Computed values

| Compound | Space group | System | Functional | Remark | Density of states within about 0.4 eV of the Fermi level [states/eV per atom] |
|---|---|---|---|---|---|
| Be2 Ca1 Ge2 | P4/nmm | Ga<sub>Ge</sub> (4-fold site), 25% Ga-doped | PBEsol | - | 0.168 |
| In1 Li5 Tl1 | R3m | Sn<sub>Tl</sub>, sublattice concentration 1/4 | PBE+D3(BJ) | - | 0.304 |
| Ag3 W1 | Fm-3m | - | revPBE | doubtful | 0.898 |
| cubic scandium(III) nitride | - | Sn<sub>Sc</sub>, sublattice concentration 1/16 | LDA (VWN) | - | 0.075 |
| Hf1 Si8 Ti2 Zr1 | Cm | vanadium substituting for titanium, sublattice concentration 1/4 | LDA | - | 0.362 |
| Ge1 Si2 Sn1 | P4/mmm | - | PBEsol | - | 0.557 |
| Nb3Au | Pm-3n | Cu substituting for Au, 1 in 8 | r2SCAN | - | 1.107 |
| Ir3 O8 Ru1 | C2/m | - | r2SCAN | - | 0.457 |